r²SCAN+rVV10 gives substitutional Y on the Al site in tetragonal GaAlSb2 (P-4m2, no. 115) (alloy with an ordered atomic arrangement) a Bader charge on Y for defect charge state q = 0 of 1.70 e.

r²SCAN+rVV10 predicts that a top Y atom (originally bonded to 5 O) carrying 3 Cl and 2 py (the surface has 3 H on its O atoms; py = pyridine) on clean bixbyite Y2O3(111) (simulation cell with a 1.94 nm² cross-section parallel to the surface) (remark: a state may be metastable) has a Bader charge on Y of 2.21 e, a total Bader charge on the ligands of -2.41 e, an outward relaxation of the Y atom of 1.01 Å, a shortest yttrium–surface bond length of 2.17 Å and a CN of Y to the surface (remaining bonds, excluding ligands) of 3.

r2SCAN predicts that substitutional Y on the Al site in rhombohedral perovskite LaAlO3 has a Bader charge on Y for defect charge state q = 0 of 2.12 e.